Simulation summary

According to LAK with a full core hole on r²SCAN geometries, an O atom (neighbours Ga at 1.89 Å (which has 4 O), Ga at 1.91 Å (4 O), Zn at 2.08 Å (4 O), Zn at 2.14 Å (4 O); 2.8 Å from the defect) at an O vacancy (charge 0; the missing O was bonded to 2 Ga and 1 Zn; nearest metals Ga at 1.3 Å, Zn at 1.9 Å, Ga at 2.5 Å, Ga at 3.1 Å and Zn at 3.4 Å) in amorphous form of InGaZnO4 (broadened by 1 eV, energy scale aligned to the experimental peak of ZnO) (remark: not checked against measurements; a learned potential made the glass) has a X-ray absorption cross-section σ at O K-edge peak 1 of 2 of 1.33 Mb and an absolute height of the 2nd of 2 peaks in the oxygen K-edge absorption spectrum of 0.44 Mb.
According to transition-state theory on r²SCAN+rVV10, the reaction HfCp(OMe)3 → C8H13HfO3* + H* (by C-H scission; HfCp(OMe)3 = (cyclopentadienyl)trimethoxohafnium) at a full inhibitor layer of bis(dimethylamino)dimethylsilane (bound by SiMe2(NMe2)2 → SiC6H17N2* + ½ H2; 1.9 per nm²) on clean Ru(0001) (1.57 nm² surface unit cell, gas-phase pressure of 10 Pa) (remark: not checked against measurements; an unconfirmed saddle; assumes that the H is carried off; with estimated vibrations) has a log10 of net reaction events per site per second at 150 °C, disregarding competing reactions of -7.9, a log10 of net reaction events per site per second at 250 °C, disregarding competing reactions of -7.5 and a log10 of net reaction events per site per second at 350 °C, disregarding competing reactions of -7.3.
According to DFT-r2SCAN, an O atom (bonded to 2 In and 1 Ga; 1.71 Å from the defect) at interstitial H (charge +1; as a hydroxyl; nearest metals In at 2.3 Å, Ga at 2.6 Å, In at 2.6 Å, In at 2.7 Å and Ga at 2.9 Å) in amorphous InGaZnO_x (In/Ga/Zn molar ratio 2/2/1) (remark: such values missed their lab check; a learned potential made the glass; the sign means little, as η is near 1) has a C_Q (e²qQ/h) of ¹⁷O of 4.56 MHz and a ηQ of 0.99.
At the DFT-r2SCAN level, a silicon monovacancy near the interface of Si4O5N2 with the (001) face of silicon (Δz = 1.8 Å into Si from interface 2, site with coordination 4 (all Si)) (remark: one site in one model; one charge is only metastable; includes a wider rearrangement of the stack; the same calculation in HSE06 missed its lab check) shows an Et − Ev (+2/0), Si of -0.31 eV.